Calculated properties

Formula & Space group & Theory & net magnetic moment μ [Bohr magnetons per atom] \\
\hline
Sn14RuTe13 & R-3 & PBEsol & 0.0 \\
Gd$_2$Th$_2$UO$_{10}$ & Immm & r2SCAN & 0.0 \\